Simulation summary

With DFT-HSE06, we obtain for MoPt<sub>8</sub>V (P4/m, No. 83) (remark: without LO-TO splitting) a highest phonon wavenumber at q = 0 (without LO–TO splitting) of 206 cm^-1.
Calculations on Hg<sub>5</sub>STe<sub>5</sub>Zn (P3m1, No. 156) with r2SCANh (remark: doubtful: the run may have ended in a false, metastable or unconverged electronic or spin state) yield a calculated minimum direct band gap of 0.217 eV.